{"formula": "ScPt5Ga2", "sg": "I4/mmm", "xc": "PET-OMAD-S (machine-learned potential)", "E_form [eV/atom]": -0.83}
{"formula": "Li2CdSiS4", "sg": "I-42m", "xc": "r2SCAN", "cell volume per atom [A^3/atom]": 20.6}
{"formula": "Nb2MoAl", "sg": "Pm-3m", "xc": "LDA", "remark": "doubtful: it includes the strain energy of another functional's geometry", "E_form [eV/atom]": -0.10}
{"formula": "HfMnAu6", "sg": "C2/m", "case": "[010] axis strained by +3.6%, remaining dimensions unchanged", "xc": "HSE06", "DOS near E_F (about ±0.2 eV) [states/eV per atom]": 0.285, "spin polarisation of the electronic states near the Fermi level [%]": 1.84, "maximum atom-resolved spin moment [μB]": 4.647, "ΔE vs. the undeformed cell [meV per atom]": 11.36, "uniaxial stress (tension positive) [GPa]": 5.504}
{"formula": "Hf5TaSiC3", "sg": "P3m1", "xc": "LDA", "cell volume per atom [A^3/atom]": 15.3}
{"formula": "Pt2Al3", "sg": "P6_3/mmc", "xc": "LDA", "DOS near E_F (about ±0.2 eV) [states/eV per atom]": 0.411}
{"formula": "Ag2Zn3Tl3", "sg": "R32", "xc": "r2SCAN+SOC", "E_form [eV/atom]": 0.20}
{"formula": "Ti3Ir2PdZnIn2", "sg": "Amm2", "case": "keeping the Zr3Ir2PdZnIn2 lattice", "xc": "PBEsol", "DOS near E_F (about ±0.2 eV) [states/eV per atom]": 0.746}
{"formula": "ZnMg4SeTe4", "sg": "Imm2", "xc": "r2SCAN", "calculated smallest direct gap [eV]": 2.355}
{"formula": "Li3MgCd4", "sg": "P-4m2", "xc": "PET-OMAD-S (machine-learned potential)", "bulk modulus [GPa]": 45}
{"formula": "RbIn2TiCl6", "sg": "R3", "case": "+1.5% biaxial strain in the (0001) plane, other dimensions held", "xc": "MS-B86bl", "calculated energy band gap [eV]": 0.00}
{"formula": "NaB6C", "sg": "Amm2", "case": "+1% biaxial strain parallel to (001)", "xc": "r2SCAN", "ΔE vs. the undeformed cell [meV per atom]": 2.270, "mean biaxial stress (tension positive) [GPa]": 4.565}